DFT results

[DFT (PBE)] tetragonal HfO2 [P4_2/nmc] (remark: doubtful: it includes the strain energy of another functional's geometry): energy relative to the Pbca phase = 50.41 meV per atom